Crystal & Symmetry & System & Functional & Remark & Result \\
\hline
InGaZnO₄ & No. 10 & (Sn(In) + V(Zn)) complex, Ga and Zn ordered in rows, charge -1, on the In site with 6 O at 2.17 to 2.23 Å, atom: O with 1 Sn at 2.02 Å and 2 In at 2.12 to 2.13 Å, 2.0 Å from the defect & HSE06 ΔSCF on r2SCAN geometries & such values missed their lab check & core-level O 1s binding-energy shift (relative to the same site in the perfect crystal) -0.56 eV; core-level O 1s binding-energy shift (relative to the mean over O's sites in the perfect crystal) -0.79 eV \\
α-cristobalite SiO₂(101) surface with 4.9 single silanol groups per nm² & - & O atom (in C2H7HfO3Zn; bonded to H and Hf; accepting an H bond from O) of the adsorbed product of the step Hf-O-H* + ZnEt2 → Hf-O-ZnEt* + C2H6 (earlier: HfCl4 binds at O-H and loses Cl as HCl, then H2O replaces the grafted group's Cl with OH, releasing HCl (three times)), surface concentration Γ = 0.61 nm⁻² & PBEsol ΔSCF on r2SCAN+rVV10 geometries & not checked against measurements; the product may have lower forms & core-level O 1s binding-energy shift (relative to O bonded to 2 H in gaseous H2O) -2.15 eV \\